In-Zn-O in the amorphous phase (In:Zn at. ratio 1:3), In atom (bonded to 5 O; 2.20 Å from the defect) at an O vacancy (charge +2; the missing O was bonded to 1 In and 2 Zn; nearest metals Zn at 2.2 Å, In at 2.2 Å, Zn at 2.2 Å, Zn at 2.5 Å and Zn at 2.8 Å); LAK on r2SCAN geometries (remark: such values missed their lab check, which had only other elements; a learned potential made the glass); ¹¹⁵In quadrupole coupling C_Q (eQV_zz/h) -217 MHz
amorphous In-Ga-Zn oxide (In:Ga:Zn = 2:1:3), In atom (with a share of the trapped electrons; neighbours O at 2.09, 2.13, 2.30 and 2.39 Å; nearest metal Zn at 2.49 Å; 4.04 Å from the defect) at interstitial H (charge -1; as a hydroxyl; nearest metals In at 2.3 Å, In at 2.5 Å, Zn at 2.5 Å, Zn at 2.6 Å and Zn at 2.7 Å); HSE06 on r2SCAN geometries (remark: such values missed their lab check, which had only other elements; a learned potential made the glass; metals trap two of the electrons, and in HSE06 such forms are almost never as stable as charge +1); ¹¹⁵In quadrupole coupling C_Q (eQV_zz/h) -496 MHz; quadrupole asymmetry parameter η 0.12